Fe2Co3Sb4 (Cm)
functional: r²SCAN
remark: doubtful: it includes the strain energy of another functional's geometry
mixing enthalpy with respect to I4/m Fe5Sb4 and I4/m Co5Sb4: -39.92 meV/atom